Q: What does r²SCAN+rVV10 give for CuInGe2P4 [I-42m]?
A: The theoretical band gap is 0.00 eV.

Task: estimate the DFT (r2SCAN) result for the barium indium oxide Ba8In6O17 [C2/m].
Answer: theoretical band gap 0.94 eV

Task: estimate the DFT (r2SCAN) result for VMo4N6 [P6322].
Answer: theoretical band gap 0.12 eV

Q: What does DFT (r2SCAN) give for the yttrium indium oxide YIn3O3 [P3m1] (ISPIN = 1)?
A: The theoretical band gap is 0.00 eV.